Simulation summary

HSE06 on r2SCAN+rVV10 geometries predicts that tetragonal P42/nmc ZrO2 with Gd and Ta substituting 6.25% and 6.25% of the cations, respectively (zero pressure, one Zr28Gd2Ta2O64 SQS) (remark: not checked against measurements; 4f levels left out) has a theoretical E_g (counting any defect levels) of 5.50 eV.
HSE06 on r2SCAN+rVV10 geometries gives wurtzite GaN with Sc on 33.3% of the cation sites ((0001) film at 0% biaxial strain, one quasi-random Ga32Sc16N48 cell) (remark: this method missed its lab check) a theoretical E_g (counting any defect levels) of 3.74 eV.
HSE06 on r2SCAN+rVV10 geometries gives polar orthorhombic (Pca21) Hf0.5Zr0.5O2 with Al on 6.25% of the cation sites and compensating vacancies on 1.56% of the O sites ((001) film at 0% biaxial strain, one quasi-random Hf15Zr15Al2O63 cell, uniform polarization reversal with the polar and spacer layers swapping roles) a theoretical E_g (at the transition state) of 5.09 eV.
DFT (PBEsol) predicts that anatase TiO2 with 1 Pb for Ti and 1 O vacancy in 8 formula units (lowest arrangement found, stress-free, space group Cm) (remark: not checked against measurements; the anatase cell is partly reconstructed) has a theoretical E_g of 2.02 eV.
hybrid DFT (HSE06) gives tetragonal P42/nmc HfO2 with Gd and Nb substituting 12.5% and 12.5% of the cations, respectively (zero pressure, one Hf24Gd4Nb4O64 SQS) (remark: not checked against measurements; the tetragonal cell is distorted, and is tetragonal only on average; 4f levels left out) a theoretical E_g (counting any defect levels) of 4.92 eV.
HSE06 on r2SCAN+rVV10 geometries gives wurtzite AlN ((0001) film at +1% biaxial strain) (remark: this method missed its lab check) a theoretical E_g of 5.41 eV.
DFT (r2SCAN) predicts that wurtzite AlN with Sc on 16.7% of the cation sites, with the dopants confined to every second basal plane (stress-free, Al40Sc8N48 cell) (remark: the same calculation in HSE06 missed its lab check) has a theoretical E_g (counting any defect levels) of 4.18 eV.
HSE06 on r2SCAN+rVV10 geometries predicts that La-doped wurtzite AlN with La on 8.33% of cation sites (stress-free, single Al44La4N48 special quasirandom structure, collective polarization reversal through the hexagonal-BN-like intermediate) has a theoretical E_g (at the transition state) of 3.62 eV.
HSE06 on r2SCAN+rVV10 geometries predicts that zinc- and fluorine-doped TiO2 anatase (1 Zn in place of titanium and 2 F in place of oxygen in 8 formula units) (most stable of the configurations tested, unstressed P-42m structure) (remark: not checked against measurements) has a theoretical E_g of 3.61 eV.
HSE06 on r2SCAN+rVV10 geometries predicts that Pbca-phase Hf0.5Zr0.5O2:V (V on 12.5% of cation sites) with compensating cation vacancies on 3.12% of cation sites (zero pressure, one Zr14Hf13V4O64 SQS) (remark: not checked against measurements) has a theoretical E_g (counting any defect levels) of 3.09 eV.
DFT (LDA) gives the layered hexagonal polymorph of Al0.67Sc0.33N (kept unbuckled) containing 4.17% beryllium in its cation sublattice and 4.17% oxygen in its anion sublattice (zero pressure, one Al30Sc16Be2N46O2 SQS) (remark: the same calculation in HSE06 missed its lab check) a theoretical E_g (counting any defect levels) of 1.51 eV.
hybrid DFT (HSE06) predicts that Hf0.5Zr0.5O2:Fe (Pca2₁, 18.8% cation-site substitution, 4.69% of O sites vacant for charge balance) (zero pressure, one Hf13Zr13Fe6O61 SQS) (remark: not checked against measurements; an electronic state is unsure) has a theoretical E_g (counting any defect levels) of 3.37 eV.